Crystal  Space group  System  Method  Remark  Formation energy from the elements [eV/atom]
BAl3P2As2  Cmm2  -  r2SCAN meta-GGA  -  -0.43
CuSnSb2  I-42d, tetragonal  -  BEEF-vdW  -  0.07
Ti2Pt2Se5Te3  Pm, monoclinic  -  r²SCAN+rVV10  doubtful: it includes the strain energy of another functional's geometry  -0.73
LaY2ScP4  Imma, orthorhombic  ordered, space group Imma, 46% unlike pairs  SG4  doubtful: it includes the strain energy of another functional's geometry  -1.52
TaTiCo3Cu  R3m  -  HSE06 hybrid DFT  doubtful: the cells may be in different spin or electronic states, so their differences needn't come from the stated change  0.29
Ti4Ru8SnGe3  Pm-3m, cubic  -  PET-OMat-S (machine-learned potential)  -  -0.64
SrHgAs  P-6m2  -  RPA@r²SCAN  -  -0.60
SrLiSn  P-6m2, hexagonal  -  DFT (PBEsol)  -  -0.55
ScGa2  Cmcm  -  HSE06 hybrid DFT  doubtful: it includes the strain energy of another functional's geometry  -0.48
AuCuBi2O2Se2  P-4m2, tetragonal  -  HSE06 hybrid DFT  -  -0.61
Mn2FeAl3  P4/mmm, tetragonal  -  DFT-LDA  doubtful: it includes the strain energy of another functional's geometry  -0.25
Li2GeF6  R3, rhombohedral  -  PET-MAD-S 1.6 (machine-learned potential)  -  -2.96